DFT-r2SCAN gives non-polar orthorhombic (Pbcn) HfO2 with Be on 3.12% of the cation sites and compensating vacancies on 1.56% of the O sites (stress-free, one quasi-random Hf31BeO63 cell) (remark: not checked against measurements) a calculated VBM–CBM gap (counting any defect levels) of 4.7 eV.